Simulation summary

## B0.031Ga0.969P in F-43m, no. 216, configurationally random alloy
r2SCAN meta-GGA results
atomic volume: 20 A^3/atom